Calculated properties

HSE06 predicts that scheelite-type NaLaW2O8 (I-4) has a computed band gap of 5.8 eV. As measured, NaLaW2O8 (I41/a) has an optical gap of 4.07 eV (powder, UV absorption spectroscopy).
HSE06+D3 predicts that Al2S3 (P-3m1) has a volume of 18 Å³ per atom.
r2SCAN gives ThCu4Al8 (I4/mmm) a root-mean-square Fermi velocity of 5.49 10⁵ m/s, a plasma frequency along a of 4.22 eV, a plasma frequency along b of 4.22 eV and a plasma frequency along c of 4.40 eV.
r2SCAN predicts that a (01-12)-oriented Sr3Lu4O9 surface (R3) has a surface energy of 1.1 J/m².
r²SCAN+rVV10 predicts that CuSiAsS (R3m) has a magnetic moment of 0.0 μB per atom.
r²SCAN with the gap of HSE06, with independent particles predicts that Sr3MgTa2O9 (P-3m1) has a highest principal refractive index at 450 nm of 2.05.
an optimally tuned hybrid with spin-orbit coupling predicts that RbMoSbO6 (Ima2) has a computed band gap of 4.7 eV.
AMSET without the carriers' screening of phonons (r²SCAN's bands fitted to HSE06's, with spin-orbit coupling) gives skutterudite Sn3Ir2S3 a share of polar phonons in the pure crystal's scattering of holes at 600 K of 99 %, a ratio of the best axis's peak power factor with holes at 600 K by AMSET to the worst axis's at that doping of 1.2, a peak power factor with holes at 600 K by AMSET along the best axis of 8.8 μW/(cm K²), a conductivity with 10¹⁹ holes per cm³ at 600 K by AMSET of 181 S/cm and a mobility with 10¹⁹ holes per cm³ at 600 K by AMSET of 113 cm²/(V s).
r²SCAN+U gives CuFe2(PO4)3 (P-1) a density of 3.76 g/cm³ and an energy above competing phases of 41 meV/atom.
r2SCAN predicts that C15 ScAl2 (Fd-3m) has a formation energy of -0.5 eV per atom. In the lab, it shows a formation enthalpy of -141.6 kJ/mol (reaction calorimetry).
Meep, on r²SCAN+rVV10 gives Hf2NiAs (P21/m) (gap: HSE06) a mask's difference in best focus between two pitches of 5.5 nm and a contrast of the mask's dense lines of 95.9 %.
HSE06 gives Nb4WSe10 (R3m) a computed band gap of 0.0 eV.
r2SCAN gives Au2HgIn2Sn (R3m) a bulk modulus of 67 GPa.
HSE06 gives CaSn4Te5 (I4/mmm) a computed least direct gap of 0.53 eV.
r2SCAN predicts that PbHg2O4 (Pbam) (temperature: 300) (remark: without scattering by electrons) has a lattice thermal conductivity in its best direction at 300 K by the Boltzmann equation in r2SCAN of 2.73 W/(m K), a mean lattice thermal conductivity with one isotope of each element at 300 K by the Boltzmann equation in r2SCAN of 1.96 W/(m K), a lattice thermal conductivity along a at 300 K by the Boltzmann equation in r2SCAN of 1.56 W/(m K), a lattice thermal conductivity along b at 300 K by the Boltzmann equation in r2SCAN of 1.58 W/(m K) and a lattice thermal conductivity along c at 300 K by the Boltzmann equation in r2SCAN of 2.73 W/(m K).
r2SCAN predicts that Cu4Au5 (I4/mmm) has a formation energy of 0.0 eV per atom.
HSE06 gives LaP7 (P21/c) a volume of 20 Å³ per atom.
r2SCAN gives Cd2SiO4 (R-3) a formation energy of -2.0 eV per atom.
the Bethe-Salpeter equation for an X-ray absorption spectrum (on r²SCAN's bands) predicts that beta-V2O5 has a cross-section at the first peak of the O K edge by the Bethe-Salpeter equation of 2.47 Mb.
r2SCAN gives YMgZn4 (P6/mmm) a bulk modulus of 73 GPa.
Boltzmann equation in r²SCAN predicts that LuMoO4 (P2/c) (temperature: 300) has a mean width of the phonons, as a share of their frequency, at 300 K by the Boltzmann equation in r2SCAN of 2.17 % and a share of the lattice thermal conductivity that is tunnelling between modes at 300 K by the Boltzmann equation in r2SCAN of 5.21 %.
r²SCAN, for the best-conducting or the mean polarisation predicts that G-phase Hf6Co16Ge7 (remark: above a zero of ε1 at 0.17 eV that is too damped to count) has an energy of the lowest plasmon for the best-conducting or the mean polarisation of 19.07 eV.
r2SCAN predicts that a (111)-oriented Sc3IrC4 surface (C2/m) has a surface energy of 2.1 J/m².
linear response in r²SCAN predicts that inverse perovskite La3InN has an electron-phonon coupling λ in r2SCAN, with any correction for spin-orbit coupling of 0.33.
r2SCAN predicts that Tm6CoTe2 (P-62m) has a volume of 25 Å³ per atom.
r2SCAN gives KMnTe2 (I-4m2) a bulk modulus of 23 GPa.
HISS predicts that Ag2ZnSiO4 (Pc) has a computed band gap by HISS of 3.11 eV and a computed excess of the least direct gap over the band gap by HISS of 0.09 eV.
r2SCAN gives a (112)-oriented VWNi6 surface (P4/mmm) a surface energy of 2.6 J/m².
PBEsol gives Y2InSe (Cmcm) a phonon-limited resistivity at 300 K along the best direction of 29.94 μΩ cm, a ratio of the highest to the lowest resistivity by direction of 2.13, a phonon-limited resistivity at 77 K by Ziman's formula of 8.34 μΩ cm, a rise of the phonon-limited resistivity with temperature at 300 K of 0.351 % per K, a Drude lifetime of the electrons at 300 K of 11.3 fs and a plasma energy in PBEsol of 3.10 eV.
PBEsol predicts that HfTaPt6 (P63/mmc) has a formation energy of -0.9 eV per atom.
r2SCAN gives a (211)-oriented Heusler Ni2MnGe surface (Fm-3m) a surface energy of 1.6 J/m².
HSE06 gives C6N16 (P63/m) a formation energy of 0.4 eV per atom.